DFT results

r²SCAN ΔSCF on r²SCAN+rVV10 geometries predicts that a surface Zn atom (bonded to 3 O, and to N of the adsorbate; 1.2 Å below the adsorbate-free surface's top heavy atom) beside reacted Ti(NMe2)4 (split into C6H18N3Ti (on O and Zn) and C2H6N (on Ga)) on bare a-InGaZnO4 (surface concentration Γ = 0.86 nm⁻²) (remark: its lab check passed, but had no case like this; one small patch, and a learned potential made the glass; other products may be lower) has a binding energy offset of the zinc 2p3/2 photoemission peak from the substrate's own peak of 0.30 eV, an initial-state contribution to the Zn 2p3/2 core-level shift relative to the substrate peak of 0.47 eV and a screening component of the substrate-referenced zinc 2p3/2 binding-energy shift of -0.17 eV.
PBEsol ΔSCF on r²SCAN+rVV10 geometries gives a surface Zn atom (bonded to 4 O; 1.3 Å below the adsorbate-free surface's top heavy atom; one of 2 alike) beside the adsorbed product of the step O-ZnEt* + O3 → O-Zn(OOOEt)* (earlier: ZnEt2 binds at O-H and loses Et as C2H6) on hydroxylated wurtzite ZnO(0001), with 5.6 bridging OH per nm² (coverage 0.92 per nm²) (remark: its lab check passed, but had no case like this; the slab has an unscreened polarization field; the slab's own field lowers the top's lines by roughly 0.2 eV against the substrate's; the product may have lower forms) a binding energy offset of the zinc 2p3/2 photoemission peak from the substrate's own peak of 0.28 eV.